Simulation summary

Q: What does HSE06 on r²SCAN geometries give for an O atom (neighbours Ga at 1.87 Å (which has 3 O), Zn at 1.94 Å (4 O), Zn at 1.95 Å (3 O); 2.6 Å from the defect) at an O vacancy holding one H (charge 0; as H on metal; the missing O was bonded to 2 Ga and 1 Zn; nearest metals Zn at 1.9 Å, Ga at 2.0 Å, Ga at 2.0 Å, Zn at 2.5 Å and Ga at 3.3 Å) in non-crystalline Ga-Zn oxide of metal composition Ga:Zn = 1:2 (remark: a learned potential made the glass; it may ionize in a larger cell; this form is never the stable one in HSE06)?
A: The net s spin on the atom (in its PAW sphere) is 0.005 electrons and the net p spin on the atom (in its PAW sphere) is 0.053 electrons.

Q: What does r²SCAN+SOC give for LiRuGa$_{2}$ (Fm$\bar{3}$m, No. 225) (crystal structure from r2SCAN)?
A: The ballistic conductance per area (across the (001) plane) is 0.849 ×10¹⁵ S/m², the ballistic conductance per area (across the (110) plane) is 0.848 ×10¹⁵ S/m² and the ballistic conductance per area (across the (111) plane) is 0.842 ×10¹⁵ S/m².

Q: What does a collision-limit estimate on CCSD(T)//PBE0-D3(BJ) give for the gas-phase reaction SiCl(NMe2)3 → Si(NMe2)3 + Cl (remark: not checked against measurements)?
A: The log10 of an upper bound on the high-pressure rate constant in s⁻¹ (200 °C) is -37.1, the log10 of an upper bound on the high-pressure rate constant in s⁻¹ (300 °C) is -27.6 and the log10 of an upper bound on the high-pressure rate constant in s⁻¹ (400 °C) is -21.0.

Q: What does LAK on r²SCAN geometries give for a Zn atom (bonded to 4 O; 2.71 Å from the defect) at interstitial H (charge +1; as a hydroxyl; nearest metals Zn at 2.5 Å, Zn at 2.6 Å, Zn at 2.6 Å, Zn at 2.7 Å and Zn at 2.7 Å) in non-crystalline In-Zn oxide of metal composition In:Zn = 1:1 (remark: such values missed their lab check; a learned potential made the glass; the structure isn't a minimum in HSE06; includes a lasting rearrangement of the glass)?
A: The quadrupole coupling C_Q of ⁶⁷Zn is 21.2 MHz.

Q: What does transition-state theory on optB88-vdW//r²SCAN+rVV10 give for the reaction HBpin → C6H12BO2* + H* (by C-H scission, on the surface's metal atoms; HBpin = pinacolborane) on bare TiN(100) surface (1.16 nm² supercell, gas pressure 10 Pa) (remark: r2SCAN+rVV10 missed its lab check on sticking probabilities; with estimated vibrations)?
A: The log10 of the rate constant of the reaction from the adsorbed state in s⁻¹ (250 °C) is -6.6.

Task: estimate the RPBE result for a Si monovacancy in IrSi (Pnma, No. 62) (remark: the same calculation in r2SCAN missed its lab check on diffusion in compounds; the perfect crystal would probably distort at 0 K; the crystal distorts easily, so it may depend on the cell; may not be converged with the cell's size).
Answer: activation energy of diffusion, formation plus migration (along b, stoichiometric crystal at 300 °C) 2.83 eV

Task: estimate the DD-r²SCAN result for interstitial N in β-Si3N4 (P63/m) (net spin 1 μB at charge 0 and 0 μB at charge -1, in a metastable form at charge 0).
Answer: transition level above valence band (0/-1) 2.45 eV and transition level below conduction band (0/-1) 4.50 eV

Task: estimate the CCSD(T)//ωB97X-D3(BJ) result for the gas-phase dissociative ionization e⁻ + PhSH → C6H5S (SMILES [S]c1ccccc1) + H⁺ + 2 e⁻ (parent molecule: benzenethiol) (remark: not checked against measurements).
Answer: thermochemical threshold energy at 0 K 17.02 eV

Task: estimate the PBEsol ΔSCF on HSE06 geometries result for an O atom (bonded to 1 Ga at 1.91 Å, 1 Hf at 2.09 Å and 2 In at 2.16 to 2.33 Å; 2.2 Å from the defect's centre; 1.1 Å into the amorphous In3GaZn2O8 from the interface) at an O vacancy (charge +2; 1.6 Å into the amorphous In3GaZn2O8 from the interface) in a stack of amorphous In$_{3}$GaZn$_{2}$O$_{8}$ capped with amorphous HfO$_{2}$ (remark: atoms' shifts narrowly missed their lab check; one small model of the interface; includes a wider rearrangement of the stack).
Answer: core-level O 1s binding-energy shift (relative to the same atom without the defect) 0.83 eV, initial-state part of the O 1s shift (relative to the same atom without the defect) 0.88 eV and final-state (screening) part of the O 1s shift (relative to the same atom without the defect) -0.05 eV

Task: estimate the r²SCAN+rVV10 result for the reaction B(CH3)3(g) → B(CH3)2* + CH3* (dissociative adsorption) at the two atoms of one dimer (bare Si and bare Si) on H-terminated Si(001)-2×1 (except at the reaction site) (2.36 nm² supercell) (remark: not checked against measurements).
Answer: adsorption energy before reaction (negative if bound) -0.40 eV and reaction energy (from the separated reactants to the product) -2.24 eV

Task: estimate the r2SCAN meta-GGA result for a single N-for-O substitution in an amorphous oxide with cation composition In:Ga:Zn = 1:1:2 (in place of an O atom that had two Ga neighbors at 1.80 and 1.88 Å and one Zn neighbor at 1.96 Å) (remark: a learned potential made the glass; not checked against measurements, and a related check on crystals missed; one site in one model).
Answer: transition level above valence band (+1/-1) 0.50 eV

Q: What does r²SCAN+rVV10 on rev-vdW-DF2 geometries give for an ordered monolayer of the phosphonic acid C12H27O3P (R-PO(OH)2 → RPO3H* + H*, R = dodecyl, H* on a surface anion) on pristine ($\bar{1}$11) facet of monoclinic-phase ZrO$_{2}$ (Γ = 2.25 molecules nm⁻², 1/cell) (remark: this kind of calculation missed its lab check; such changes were mostly too negative; protons moved, so the layer isn't quite the equation's product)?
A: The change in work function on coating (the step in the vacuum level, with no band bending) is -0.99 eV.

Task: estimate the transition-state theory on rev-vdW-DF2//r²SCAN+rVV10 result for the reaction OH* + BuPO3H2 → O2P(OH)Bu* + H2O (BuPO3H2 = butylphosphonic acid) on amorphous MoO3 with 4.1 OH per nm² (a model of molybdenum's native oxide) (1.46 nm² cell, gas at 10 Pa) (remark: this method missed its lab check on sticking probabilities; a higher saddle may lie on the way; no saddle was found; one patch of a glass that a learned potential made; the path is probably at a poor site).
Answer: log10 of the reaction probability per collision (250 °C) -2.4

Q: What does DFT (PBEsol) give for ZrO$_{2}$ in the tetragonal P42/nmc phase with 12.5% yttrium and 6.25% tungsten substitution on the cation sublattice (0 GPa, Zr$_{26}$Y$_{4}$W$_{2}$O$_{64}$ quasirandom supercell, single configuration) (remark: not checked against measurements; the tetragonal cell is distorted, and is tetragonal only on average)?
A: The mean optical permittivity is 5.50.

Task: estimate the ωB97M-V with measured sublimation enthalpies result for the reaction Ru(Me-amd)2(CO)2(g) + 8 O3(g) → Ru(s) + 4 CO2(g) + 4 HCN(g) + 2 CO(g) + 7 H2(g) + 8 O2(g) (Me-amd: N,N'-dimethylacetamidinate) (remark: this method missed its lab check).
Answer: reaction enthalpy at 298 K -25.02 eV

Task: estimate the ωB97M-V with measured sublimation enthalpies and rev-vdW-DF2's formation energy of the solid result for the reaction Rh(CH2CHCH2)3(g) + Al(CH3)3(g) → RhAl(s) + 2 CH3CHCH2(g) + 3 C2H4(g) (remark: this method missed its lab check).
Answer: reaction enthalpy at 298 K -2.43 eV

Task: estimate the r²SCAN+rVV10 result for cation-deficient wurtzite Zn$_{0.67}$Mg$_{0.33}$O with 4.17% of cation sites vacant to compensate In on 8.33% of cation sites (0 GPa, Zn$_{26}$Mg$_{16}$In$_{4}$O$_{48}$ quasirandom supercell, single configuration).
Answer: mean Born effective charge of Zn (perpendicular to c) 2.04 e, mean Born effective charge of Zn (along c) 2.06 e, mean Born effective charge of Mg (perpendicular to c) 1.87 e, mean Born effective charge of Mg (along c) 2.03 e, mean Born effective charge of In (perpendicular to c) 2.86 e and mean Born effective charge of In (along c) 3.18 e

Q: What does r²SCAN-D4//ωB97X-D3(BJ) give for the electron-induced dipolar dissociation of gaseous YCl$_{2}$(NCO) into YCl$_{2}$⁺ and NCO⁻ (remark: not checked against measurements)?
A: The thermochemical threshold energy at 0 K is 8.39 eV.

Q: What does PW6B95-D3(BJ)//ωB97X-D3(BJ) give for the gas-phase silylation reaction TiCl$_{4}$ + SiH$_{4}$ → Ti(SiH$_{3}$)Cl$_{3}$ + HCl (remark: not checked against measurements)?
A: The reaction enthalpy at 298 K is 154.2 kJ/mol.

Q: What does DFT-LDA give for Pca2₁ Hf$_{0.5}$Zr$_{0.5}$O$_{2}$ with 12.5% Bi on cation sites, compensated by vacancies on 3.12% of O sites (zero stress, single Hf$_{14}$Zr$_{14}$Bi$_{4}$O$_{62}$ SQS, homogeneous polarization switching via Pbcm, O ions crossing the cation planes) (remark: the same calculation in r2SCAN+rVV10 missed its lab check; real films switch at far lower fields)?
A: The intrinsic coercive field from the path's steepest slope (forward) is 16.8 MV/cm and the intrinsic coercive field from the path's steepest slope (backward) is 14.8 MV/cm.

Task: estimate the HSE06 hybrid DFT result for interstitial H in amorphous InGaZnO4 of low density (4.75 g/cm³) (mean over 3 sites with 1 In + 1 Ga around the hydroxyl's O, Fermi level at the conduction band minimum, against ½H2) (remark: a learned potential made the glass; not checked against measurements).
Answer: formation energy (charge +1) -0.55 eV

Q: What does HSE06 hybrid DFT give for a regular Si-Si bond near the interface of SiO2 on Si(001) (0.2 Å into the amorphous SiO2 from interface 2, at a site bonded to 1 O + 3 Si) (remark: one site in one model)?
A: The net spin moment (charge state 0) is 0.00 μB and the shortest distance across the vacancy, Si-Si (charge state 0) is 2.35 Å.

Q: What does PBE0-D3(BJ)//ωB97X-D3(BJ) give for the SiF$_{2}$(NiPr$_{2}$) + F channel of gas-phase SiF$_{3}$(NiPr$_{2}$) dissociation (remark: not checked against measurements)?
A: The bond dissociation energy at 0 K is 6.73 eV.

Q: What does r²SCAN-D4/SMD//B3LYP-D4 give for the acid hydrolysis of the Si–Si bond in the silicon cluster model Si(SiH$_{3}$)$_{2}$(OH)-SiH$_{3}$ by H$_{3}$O⁺ in aqueous solution (3 more waters included explicitly, 1 mol dm⁻³ etchant, proceeds directly with no adduct) (remark: this method missed its lab check; probably too high, as the hydronium must stay beside the bond)?
A: The Gibbs energy barrier at 25 °C (largest rise from the reactants or any minimum reached first) is 158.2 kJ/mol and the log10 of the Eyring rate per bond in s⁻¹ (25 °C, 1 mol/L of etchant) is -14.9.